DFT results

fluorinated monoclinic HfO2(-111), with 18.3 F per nm², surface Hf atom (bonded to 3 F and 4 O; 2.7 Å below the surface's top heavy atom; one of 3 alike) / r2SCAN ΔSCF on r2SCAN+rVV10 geometries (remark: its lab check passed, but had no case like this; the surface is metastable, as it has a lower form; its calibration, in a metal, may not carry over; less sure for a transition metal in a compound) / Hf 4f7/2 XPS binding energy on the vacuum scale with single-line experimental calibration: 24.60 eV